Calculated properties

Compound  Functional  Remark  log₁₀ of the upper limit on doping in cm⁻³
GaAs with 10% GaP, doped with 10^16.2 cm⁻³ Mg, grown at 800 °C with anion share 0.5  VASP (PBEsol with hybrid band edges)  in holes, at the solubility limit  18.47